{"formula": "VTaNb₄C₂N₄", "sg": "Cm", "xc": "MACE-MPA-0 (machine-learned potential)", "bulk modulus B_0 [GPa]": 337}
{"formula": "Ti6CN5", "sg": "C2/m", "xc": "SevenNet-0 (machine-learned potential)", "bulk modulus B_0 [GPa]": 281}
{"formula": "Ir₂Mn₂LaAs₁₂", "sg": "C2/m", "xc": "PET-OMat-S (machine-learned potential)", "bulk modulus B_0 [GPa]": 119}
{"formula": "ScBi2FeO6", "sg": "R3", "xc": "PBEsol", "remark": "not the ground state", "bulk modulus B_0 [GPa]": 110}
{"formula": "ordered LiFeP₀.₅As₀.₅", "sg": "P4mm", "xc": "PBEsol", "bulk modulus B_0 [GPa]": 77}
{"formula": "Ta₂ScYO₈", "sg": "P2", "xc": "SevenNet-l3i5 (machine-learned potential)", "bulk modulus B_0 [GPa]": 144}
{"formula": "Ni₆PtFe", "sg": "P4/mmm", "xc": "MACE-MPA-0 (machine-learned potential)", "bulk modulus B_0 [GPa]": 212}
{"formula": "half-Heusler ZnLiSb", "xc": "PBEsol", "bulk modulus B_0 [GPa]": 47}